First-principles data

Within HSE06 hybrid DFT, ScAlGe in P21/m is found to have a volume of 17.9 Å³ per atom.
Ti2Zn2C in R-3m was studied in MACE-MPA-0 (machine-learned potential), where its volume equals 14.4 Å³ per atom.
Within HSE06 hybrid DFT, cubic Zr3Cd in Pm-3m is found to have a volume of 22.1 Å³ per atom.
monoclinic Ga2BNP2 in Cm was studied in GGA-PBEsol, where its volume equals 14.0 Å³ per atom.
Within r²SCAN+SOC, HfIn2Al in I-4m2 is found to have a volume of 20.4 Å³ per atom.
trigonal RbLiTeCl6 in P312 was studied in GGA-PBEsol, where its volume equals 30.5 Å³ per atom.
cubic MgY3O in Pm-3m was studied in vdW-DF3-opt2, where its volume equals 22.1 Å³ per atom.
Within DFT-LDA, rhombohedral Pb2ZrNbO6 in R3m is found to have a volume of 13.5 Å³ per atom.
monoclinic Cu2B2S3Se in C2 was studied in r2SCAN meta-GGA, where its volume equals 14.7 Å³ per atom.
orthorhombic CrAu5 in Pmmm was studied in GGA-PBEsol (remark: doubtful: it relaxed to a cell whose proportions differ from the given one's by over 8%), where its volume equals 16.6 Å³ per atom.
triclinic Al2Ge4O11 in P-1 was studied in SevenNet-l3i5+D3(BJ) (machine-learned potential), where its volume equals 13.9 Å³ per atom.
Within vdW-DF3-opt2, cubic CsRbV2N4 in F-43m is found to have a volume of 17.8 Å³ per atom.